formula	symmetry	case	functional	remark	result
MgZn5S3Te3	P3m1	-0.75% uniaxial strain along [11-20]	PET-OMAD-S+D3(BJ) (machine-learned potential)	-	strain energy E_s 0.281 meV/atom; stress along the uniaxial loading direction (positive for tension) -0.513 GPa
tetragonal Ti2Mo2Ru	I4/mmm, tetragonal	+1.2% uniaxial deformation along [100]	MACE-MPA-0 (machine-learned potential)	-	strain energy E_s 2.385 meV/atom; stress along the uniaxial loading direction (positive for tension) 4.111 GPa
Ru2Ir3Co	Amm2	-1% uniaxial strain along [100]	SevenNet-0 (machine-learned potential)	-	strain energy E_s 1.072 meV/atom; stress along the uniaxial loading direction (positive for tension) -2.523 GPa
monoclinic MnCo4Pt	P2/m, monoclinic	+4.5% uniaxial deformation along [100]	PBEsol	doubtful	strain energy E_s 21.52 meV/atom
trigonal Ga5Al3Se5S3	P3m1, trigonal	[1-100] axis strained by +1.5%, remaining dimensions unchanged	rev-vdW-DF2	-	strain energy E_s 1.438 meV/atom; stress along the uniaxial loading direction (positive for tension) 1.413 GPa
tetragonal CeCoGeH	P4/nmm, tetragonal	(110) in-plane biaxial strain of -2.4%	r2SCAN	-	strain energy E_s 12.56 meV/atom; mean in-plane stress σ_∥ (positive = tensile) -5.543 GPa
monoclinic C2H12F6N6Ti	C2/m, monoclinic	(001) in-plane biaxial strain of -1.2%	SevenNet-0+D3(BJ) (machine-learned potential)	-	strain energy E_s 0.647 meV/atom; mean in-plane stress σ_∥ (positive = tensile) -0.859 GPa
orthorhombic Ca3LaSe4	Cmmm, orthorhombic	-1.5% uniaxial deformation along [010]	PET-OMAD-S (machine-learned potential)	-	strain energy E_s 2.343 meV/atom; stress along the uniaxial loading direction (positive for tension) -1.979 GPa
Pb2Cd2SnS5	I4mm	-0.5% biaxial strain in the (110) plane	r2SCAN	-	strain energy E_s 0.575 meV/atom; mean in-plane stress σ_∥ (positive = tensile) -0.614 GPa
tetragonal TiAu4	I4/m, tetragonal	+2% biaxial strain in (001), no Poisson relaxation	HSEsol	-	strain energy E_s 13.60 meV/atom; mean in-plane stress σ_∥ (positive = tensile) 6.328 GPa
Mo3WTe8	Imm2	-0.8% uniaxial strain along [100]	r²SCAN+rVV10	-	strain energy E_s 0.693 meV/atom; stress along the uniaxial loading direction (positive for tension) -1.010 GPa
orthorhombic Ba2Sr2Se3Te	Pmmm, orthorhombic	(001) in-plane biaxial strain of +2%	SevenNet-0 (machine-learned potential)	-	strain energy E_s 5.911 meV/atom; mean in-plane stress σ_∥ (positive = tensile) 1.274 GPa
CdZrN2	I41/amd	+1% uniaxial strain along [001]	PBEsol	-	strain energy E_s 0.323 meV/atom; stress along the uniaxial loading direction (positive for tension) 1.088 GPa
tetragonal ordered W0.75Mo0.25O3	I4mm, tetragonal	+2% biaxial strain in (110), no Poisson relaxation	PET-MAD-S 1.6 (machine-learned potential)	-	strain energy E_s 8.879 meV/atom; mean in-plane stress σ_∥ (positive = tensile) 4.867 GPa
Pt5Ag3	Amm2	-1% biaxial strain in the (001) plane	PET-OMat-S (machine-learned potential)	-	strain energy E_s 2.342 meV/atom; mean in-plane stress σ_∥ (positive = tensile) -2.303 GPa
orthorhombic Ru3CoAgAl4	Fmm2, orthorhombic	(001) in-plane biaxial strain of +2.4%	SevenNet-l3i5 (machine-learned potential)	-	strain energy E_s 8.362 meV/atom; mean in-plane stress σ_∥ (positive = tensile) 3.991 GPa
trigonal AlB5N6	P3m1, trigonal	(10-10) in-plane biaxial strain of -3.6%	GFN1-xTB (tight binding)	-	strain energy E_s 45.30 meV/atom; mean in-plane stress σ_∥ (positive = tensile) -31.88 GPa
monoclinic CdAl4As2P2S	Pm, monoclinic	+1.5% biaxial strain in (001), no Poisson relaxation	PBEsol	-	strain energy E_s 5.243 meV/atom; mean in-plane stress σ_∥ (positive = tensile) 2.543 GPa
orthorhombic BaLaCuS2Se	Cmcm, orthorhombic	+3% biaxial strain in (100), no Poisson relaxation	PBEsol	-	strain energy E_s 12.27 meV/atom; mean in-plane stress σ_∥ (positive = tensile) 2.548 GPa
hexagonal Y2Co6Al3B	P-6m2, hexagonal	[0001] axis strained by -3%, remaining dimensions unchanged	PBEsol	doubtful	strain energy E_s 8.798 meV/atom
tetragonal SrHg2Ga2	P4/nmm, tetragonal	(110) in-plane biaxial strain of +1%	r2SCAN	-	strain energy E_s 1.387 meV/atom; mean in-plane stress σ_∥ (positive = tensile) 0.980 GPa
rhombohedral Cd3ZnS2Te2	R3m, rhombohedral	(0001) in-plane biaxial strain of +0.5%	r2SCAN	-	strain energy E_s 0.413 meV/atom; mean in-plane stress σ_∥ (positive = tensile) 0.457 GPa
6H-Ba3SrTa2O9	-	(0001) in-plane biaxial strain of +0.8%	r2SCAN	-	strain energy E_s 0.956 meV/atom; mean in-plane stress σ_∥ (positive = tensile) 1.281 GPa
tetragonal CsHBr2	I4/mcm, tetragonal	applied [110]–[001] shear of +2.25%	PET-OMAD-S+D3(BJ) (machine-learned potential)	-	strain energy E_s 0.289 meV/atom; shear stress 0.131 GPa
cubic SnO2 (tin(IV) oxide)	Fd-3m, cubic	-1.2% uniaxial deformation along [110]	SevenNet-0 (machine-learned potential)	-	strain energy E_s 0.828 meV/atom; stress along the uniaxial loading direction (positive for tension) -1.434 GPa
AuNiSn	P-62m	+1.6% biaxial strain in the (11-20) plane	PET-OMAD-S (machine-learned potential)	-	strain energy E_s 2.309 meV/atom; mean in-plane stress σ_∥ (positive = tensile) 1.399 GPa
monoclinic Ni3AgSb2Bi	Cm, monoclinic	+0.75% uniaxial deformation along [001]	PET-MAD-S 1.6 (machine-learned potential)	-	strain energy E_s 0.291 meV/atom; stress along the uniaxial loading direction (positive for tension) 0.690 GPa
ScAuAl	P-62c	-0.8% biaxial strain in the (10-10) plane	r2SCAN	doubtful: the k-mesh, or the interpolation on it, may be too coarse	strain energy E_s 1.375 meV/atom
monoclinic K3AsP2	C2/c, monoclinic	+1.6% uniaxial deformation along [100]	optPBE-vdW	-	strain energy E_s 0.034 meV/atom; stress along the uniaxial loading direction (positive for tension) 0.086 GPa
La2NiO4	I4/mmm	+2% biaxial strain in the (001) plane	PBEsol	doubtful	strain energy E_s 6.137 meV/atom; mean in-plane stress σ_∥ (positive = tensile) 3.729 GPa
monoclinic Ga4NP2As	Cm, monoclinic	-3% uniaxial deformation along [001]	PBEsol	-	strain energy E_s 7.255 meV/atom; stress along the uniaxial loading direction (positive for tension) -4.163 GPa
BaHfSb2O8	C2/m	-0.75% biaxial strain in the (001) plane	PBEsol	-	strain energy E_s 0.733 meV/atom; mean in-plane stress σ_∥ (positive = tensile) -0.707 GPa